Crystal & System & Functional & Result \\
\hline
2nd intermediate in V-O cleavage with HF2⁻(aq) as the etching species and the VO(OH)2-OVO(OH)2 cluster standing in for V2O5 & 3 further explicit waters, etchant at 1 mol/L, a path on which the metal first binds the new group; at this point: with the bond whole and a new group other than water on the metal & ωB97M-V/SMD//B3LYP-D4 & WBI of the V–O bond to the leaving group 1.11 \\
the first intermediate in the aqueous cleavage of the V-O bond of VO(OH)2-OVO(OH)2 (a cluster model of V2O5) by HF & 3 further explicit waters, etchant at 1 mol/L, a path on which the metal first binds the new group; at this point: with the bond whole and a new group other than water on the metal & ωB97M-V/SMD//B3LYP-D4 & WBI of the V–O bond to the leaving group 0.72; IAO partial charge of the central V 1.49 e; IAO-derived partial atomic charge on the O being displaced -0.76 e; Wiberg bond order (WBO) of the new vanadium–fluorine bond 0.66 \\